First-principles data

1. Y2MgRh3 (space group P-3m1): DFT-r2SCAN CIE 1976 lightness 78, a* coordinate in CIELAB color space 2, CIE b* 15, C* 15
2. C7H13BF3N (space group P21/m): r2SCAN+rVV10 me*[010] 0.81 m0, electron effective mass at 3° from the normal to the ab plane 0.88 m0, conduction-band effective mass at 3° from the a axis 0.99 m0
3. C5H4N2O5Pb (space group P21/c, no. 14): r2SCAN+rVV10 band gap pressure coefficient -58.4 meV/GPa, calculated dE_g/d ln V 2.03 eV, calculated volume deformation potential of the minimum direct band gap 1.76 eV, bulk modulus (K) 34.7 GPa
4. Mn3HfB2 (space group P6/mmm, no. 191): DFT-r2SCAN ħω_p (intraband, unscreened) 3.93 eV, smallest principal Drude plasma energy ħω_p 2.94 eV, lowest plasmon frequency 14.98 eV, fraction of incident sunlight absorbed by an opaque specimen 45 %, T_lum (film thickness 10 nm) 23 %, width of the hyperbolic frequency range 0.00 eV
5. Fe4Mn2GeSi (space group R-3m, no. 166): DFT-r2SCAN cell volume per atom 11.7 Å^3/atom
6. C9H11Cl3N2O3 (space group P-1, no. 2): r2SCAN+rVV10 per-atom electron population of the occupied N(2p) states 3.6, nitrogen 2p band centre (filled states only, valence band top at zero) -4.14 eV, per-atom electron population of the occupied Cl(3p) states 5.0, chlorine 3p band centre (filled states only, valence band top at zero) -3.19 eV
7. Sc3Ni2 (space group P-3m1): DFT-r2SCAN free-carrier plasma frequency 3.73 eV, rms band velocity at the Fermi level 4.42 ×10⁵ m/s, λ × ρ0 16.0 ×10⁻¹⁶ Ω m², smallest intraband plasma frequency 3.59 eV, max. plasma freq. 3.99 eV, ρ × λ (best axis) 14.5 ×10⁻¹⁶ Ω m²
8. PaSc3Na3Se8 (space group R-3m, no. 166): r2SCAN+rVV10 cell volume per atom 24.7 Å^3/atom